HSE predicts that In3GaAl4N6P2 (space group Cm) (remark: doubtful: it includes the strain energy of another functional's geometry) has a mixing enthalpy with respect to Cmm2 Ga<sub>2</sub>Al<sub>2</sub>N<sub>3</sub>P and Cmm2 In<sub>2</sub>Al<sub>2</sub>N<sub>3</sub>P of 15.53 meV/atom.